First-principles data

- ordered Sc0.5In0.5N in P3m1, (11-20) slab, 5.3 Å thick film: r2SCAN+D3(BJ)-ATM (remark: doubtful: it includes the strain energy of another functional's geometry) surface energy γ 1.80 J/m^2
- Mg4CuIn in C2/c, (001) surface, 9.9 Å film: GAM (remark: doubtful: it includes the strain energy of another functional's geometry) surface energy γ 1.04 J/m^2
- BaAgGa3 in I4mm, (100) slab, 9.0 Å thick film: r²SCAN surface energy γ 0.75 J/m^2
- Sc3AgAl3Ge2 in P-62m, (10-10) slab, 11.7 Å thick film: PET-OMat-S (machine-learned potential) surface energy γ 1.09 J/m^2